Calculated properties

trigonal Zr₃CN₂ in P3̄m1, neutral N self-interstitial, 24-atom simulation cell by PBEsol → maximum host-atom displacement Δr_max 0.176 Å
trigonal Ge₂Y₂Te₅ in P3̄m1, neutral Y self-interstitial, 36-atom simulation cell by rev-vdW-DF2 → maximum host-atom displacement Δr_max 0.241 Å
trigonal In₃GaAl₂As₆ in P3m1, neutral H at an interstitial site, 36-atom simulation cell by r2SCAN → maximum host-atom displacement Δr_max 0.569 Å
rhombohedral InGaMgO₄ in R3m, neutral Ga self-interstitial, 28-atom simulation cell by LDA → maximum host-atom displacement Δr_max 1.150 Å
stishovite (silicon dioxide) in P4₂/mnm, neutral C at an interstitial site, 24-atom simulation cell by PBEsol → maximum host-atom displacement Δr_max 0.792 Å
trigonal NbSnS₃Se in P3m1, neutral Nb self-interstitial, 24-atom simulation cell by PBE+D3(BJ) → maximum host-atom displacement Δr_max 0.229 Å
trigonal BeZn₂S₃ in P3m1, neutral Be self-interstitial, 24-atom simulation cell by r2SCAN → maximum host-atom displacement Δr_max 1.083 Å
monoclinic GaAl₅N₆ in Cm, neutral Al self-interstitial, 24-atom simulation cell by PBE → maximum host-atom displacement Δr_max 1.843 Å
zinc-blende gallium(III) nitride in F4̄3m, neutral H at an interstitial site, 32-atom simulation cell by r2SCAN → maximum host-atom displacement Δr_max 0.175 Å
triclinic TlGa₃Ge₄Te₄ in P1, neutral Ge self-interstitial, 24-atom simulation cell by rVV10 → maximum host-atom displacement Δr_max 0.334 Å
trigonal Cd₃SSeTe in P3m1, neutral Cd self-interstitial, -1.5% biaxial strain in the (0001) plane of the ordered structure, 24-atom supercell by PBEsol (remark: doubtful: the result may have an error that comes from the set-up or the analysis) → maximum host-atom displacement Δr_max 2.891 Å
hexagonal rhenium diboride in P6₃/mmc, neutral O at an interstitial site, 54-atom simulation cell by r2SCAN → maximum host-atom displacement Δr_max 0.492 Å
trigonal SiMoN₂ in P3m1, neutral Mo self-interstitial, 36-atom simulation cell by PBE → maximum host-atom displacement Δr_max 1.800 Å
gray elemental selenium, neutral O at an interstitial site, 27-atom simulation cell by r2SCAN+D3(BJ) → maximum host-atom displacement Δr_max 0.463 Å
trigonal TeSe in P3₂21, neutral Cu at an interstitial site, 24-atom simulation cell by PBE+D3(BJ) → maximum host-atom displacement Δr_max 0.324 Å
half-Heusler TiNiSn in F-43m, neutral Ni interstitial, 24-atom cell by PBEsol → maximum host-atom displacement Δr_max 0.050 Å